First-principles data

| crystal | system | functional | remark | result |
|---|---|---|---|---|
| largely disordered TcZr in contact with ZrO2, with 7 O/nm² at the interface | - | r²SCAN | a learned potential made the glass; this method failed its lab check | effective work function 3.567 eV |
| interface of Ba0.5Ca0.5ZrO3 with SrHfO3 (substrate: KTaO3(001)) | - | a dielectric-dependent hybrid+SOC | - | hole barrier from the first layer into the second -0.030 eV; calculated first layer's gap 5.471 eV; calculated second layer's gap 6.313 eV |
| PtSeTe/HfS2 vdW heterojunction | - | r2SCAN+rVV10 with HSE06 band edges | unreliable, as it has next to no gap; this method failed a lab check: barrier for holes | hole barrier from the lower sheet into the upper -1.888 eV |
| P0.7Lu0.3O2.2 on a GaN substrate | - | r²SCAN | a learned potential made the glass | insulator density 3.465 g/cm³; insulator's optical permittivity 2.231 |
| Sb substituting for As at the Al(001)/GaAs(001) interface, As-terminated | 2D concentration of 1.56×10¹⁴ atoms per cm² | r²SCAN | an idealized interface; this method failed its lab check on Si and Ge | energy relative to the main interface site (in place of As, in the interior of GaAs) 0.06 eV; energy relative to the main interface site (in place of As, in the seventh atomic layer of GaAs) 0.06 eV; energy relative to the main interface site (in place of As, in the third atomic layer of GaAs) 0.05 eV; energy relative to the main interface site (in place of As, in the first atomic layer of GaAs) 0.00 eV |
| Pt(001)/Mg-terminated KMgF3(001) (cubic perovskite structure) interface | - | r2SCAN+rVV10 with HSE06 band edges | - | electron barrier 5.63 eV |
| AuSn(10-11) [P63/mmc] on KPrTe2(10-14) [R-3m] | - | r2SCAN+rVV10 | this method failed a lab check: work of separation | work of separation 0.75 J/m² |
| GaAs(110) [F-43m] with a KLuS2(10-14) [R-3m] overlayer | - | r2SCAN+rVV10 with HSE06 band edges | - | valence offset (film less substrate) -1.47 eV; conduction offset (film less substrate) 0.51 eV |
| Nb(100) [Im-3m] on TaON(11-1) [P21/c] | - | r2SCAN+rVV10 | - | shortest distance across 2.11 Å; interface dipole -0.86 eV |
| C2/c Nb2O5(001) on P63/mmc MoTe2(0001) | - | r2SCAN+rVV10 with HSE06 band edges | - | valence offset (film less substrate) -3.68 eV; conduction offset (film less substrate) -0.78 eV |
| Bi(0001)/S-terminated Ti2SC(0001) (211 MAX structure) interface | - | r2SCAN+rVV10 | - | work of separation 0.69 J/m²; work of adhesion (at most twice the metal's surface energy) 0.62 J/m²; contact angle 0 degrees; spacing 2.66 Å |
| VB2(10-11) [P6/mmm] deposited on KN3(112) [I4/mcm] | - | r2SCAN+rVV10 with HSE06 band edges | this method failed a lab check: a barrier's change between two metals on one substrate | electron barrier 2.62 eV; hole barrier 2.90 eV |
| AlSb/GaAs0.0625Sb0.9375 on InP0.5625Sb0.4375(001) | - | HSE06+SOC | - | electron barrier from the first layer into the second -0.666 eV; hole barrier from the first layer into the second -0.506 eV; calculated first layer's gap 1.541 eV; calculated second layer's gap 0.370 eV |
| Ta3Tc in contact with Al2O3 | - | r2SCAN with HSE06 band edges | a learned potential made the glass; doubtful | hole barrier 4.562 eV |
| interface of KTaO3 with Sr0.5Ca0.5ZrO3 (substrate: Ca0.5Pb0.5ZrO3(001)) | - | a dielectric-dependent hybrid+SOC | - | hole barrier from the first layer into the second 0.503 eV; calculated first layer's gap 3.605 eV; calculated second layer's gap 5.993 eV |
| AlSb(110) [F-43m] on CuGaTe2(110) [I-42d], coincidence cell 3 | - | r2SCAN+rVV10 | - | work of separation 0.60 J/m²; shortest distance across 2.31 Å; interface dipole 0.00 eV |
| TiH2(101) [I4/mmm] deposited on Ba2PdF6(111) [Cmce] | - | r2SCAN+rVV10 with HSE06 band edges | this method failed a lab check: a barrier's change between two metals on one substrate | electron barrier 1.37 eV; hole barrier 2.66 eV |
| amorphous Hf0.9Ba0.1O1.9 on Si | - | r²SCAN | a learned potential made the glass; this method failed its lab check | insulator density 8.517 g/cm³; insulator's optical permittivity 3.984 |
| Pbca PdS2(001) on P4/nmm BiOCl(001) | - | r2SCAN+rVV10 with HSE06 band edges | - | valence offset (film less substrate) 2.73 eV |
| Cmcm ZrGe2(010) on I-43m Ca4Al6O13(100) | - | r2SCAN+rVV10 with HSE06 band edges | this method failed a lab check: a barrier's change between two metals on one substrate | electron barrier 0.82 eV; hole barrier 4.78 eV |
| Pm-3m FeRh(100) on Pca21 PtGeSe(010) | - | r2SCAN+rVV10 | - | shortest distance across 2.50 Å; interface dipole -1.03 eV |
| TaPd3 on AlAs(001) | - | r²SCAN | - | interface energy 0.43 J/m² |
| GdVO4(100) [I41/amd] on Ba3P4(010) [Fdd2] | - | r2SCAN+rVV10 | - | work of separation 0.75 J/m²; shortest distance across 2.66 Å; interface dipole 1.33 eV |
| Zr(0001) [P63/mmc] on Li2CeN2(0001) [P-3m1] | - | r2SCAN+rVV10 | - | shortest distance across 2.07 Å; interface dipole 2.87 eV |